isolated Mo adatom on Ag(111) under 3% biaxial compressive strain by r2SCAN+rVV10 → distance to the closest Ag atom at the energetically most favorable site 2.83 Å, height above the topmost atom of the clean surface at the most stable adsorption site 2.27 Å, Bader partial charge at the energetically preferred site 0.38 e, unsigned Hirshfeld spin moment of the adatom in its ground-state adsorption site 4.68 Bohr magnetons, hcp-site energy referenced to the fcc site 0.007 eV